{"compound": "amorphous In-Ga oxide (In:Ga = 1:2)", "system": "O atom (neighbours Ga at 1.87 Å (which has 4 O), Ga at 1.95 Å (6 O), In at 2.14 Å (5 O)), defect-free, quenched sample 7, 1 eV broadening, energy scale calibrated to ZnO's measured peak", "method": "r2SCAN with half a core hole", "remark": "not checked against measurements; a learned potential made the glass", "oxygen K-edge photoabsorption cross section at peak 1 of 4 [Mb]": 1.28, "maximum cross-section σ_max of O K-edge absorption peak 2 of 4 [Mb]": 0.87, "maximum cross-section of the 3rd of 4 peaks in the O K-edge absorption spectrum [Mb]": 0.62, "peak absorption cross section σ_peak at the oxygen K edge (4th peak out of 4) [Mb]": 0.49}
{"compound": "amorphous gallium zinc oxide with an atomic Ga:Zn ratio of 2:1", "system": "O atom (neighbours Ga at 1.82 Å (which has 4 O), Ga at 1.91 Å (4 O), Ga at 1.92 Å (4 O); 1.72 Å from the defect) at an O vacancy (charge +2; the missing O was bonded to 2 Ga and 1 Zn; nearest metals Ga at 1.8 Å, Zn at 2.3 Å, Ga at 2.4 Å, Ga at 3.1 Å and Ga at 3.1 Å), 1 eV smearing, energy calibration from the experimental ZnO peak position", "method": "r2SCAN with half a core hole", "remark": "not checked against measurements; a learned potential made the glass", "oxygen K-shell absorption cross-section σ at the spectrum's only peak [Mb]": 1.43}
{"compound": "non-crystalline In–Ga–Zn oxide with [In]:[Ga]:[Zn] = 3:2:1", "system": "O atom (of a hydroxyl; neighbours Ga at 1.92 Å (which has 4 O), In at 2.17 Å (6 O), In at 2.46 Å (6 O); H at 0.998 Å; 1.0 Å from the defect) at interstitial H (charge +1; as a hydroxyl; nearest metals Ga at 2.5 Å, In at 2.6 Å, Ga at 2.6 Å, In at 2.7 Å and In at 2.8 Å), 1 eV smearing, energy calibration from the experimental ZnO peak position", "method": "r2SCAN with a full core hole", "remark": "not checked against measurements; a learned potential made the glass", "oxygen K-shell absorption cross-section σ at the spectrum's only peak [Mb]": 1.56}
{"compound": "InGaZnO₄ quenched into the amorphous state at 270 K ps⁻¹", "system": "O atom (neighbours In at 2.09 Å (which has 6 O), In at 2.10 Å (5 O), In at 2.30 Å (6 O)), quench 8, defect-free, rearranged to lower energy, 1 eV broadening, energies calibrated to expt. ZnO peak", "method": "r2SCAN with a full core hole", "remark": "not checked against measurements; a learned potential made the glass", "oxygen K-edge photoabsorption cross section at peak 1 of 3 [Mb]": 0.98, "maximum cross-section σ_max of O K-edge absorption peak 2 of 3 [Mb]": 0.80, "maximum cross-section of the 3rd of 3 peaks in the O K-edge absorption spectrum [Mb]": 0.44}
{"compound": "amorphous gallium zinc oxide with an atomic Ga:Zn ratio of 1:1", "system": "O atom (neighbours Ga at 1.77 Å (which has 4 O), Zn at 1.93 Å (4 O), Zn at 2.06 Å (4 O)), sample 2, generated by quenching, no defect introduced, smeared by 1 eV, energy axis anchored to the peak position measured for ZnO", "method": "r2SCAN with a full core hole", "remark": "not checked against measurements; a learned potential made the glass", "oxygen K-edge photoabsorption cross section at peak 1 of 5 [Mb]": 0.80, "maximum cross-section σ_max of O K-edge absorption peak 2 of 5 [Mb]": 0.85, "maximum cross-section of the 3rd of 5 peaks in the O K-edge absorption spectrum [Mb]": 0.82, "peak absorption cross section σ_peak at the oxygen K edge (4th peak out of 5) [Mb]": 0.87, "peak absorption cross section σ_peak at the oxygen K edge (5th peak out of 5) [Mb]": 0.48}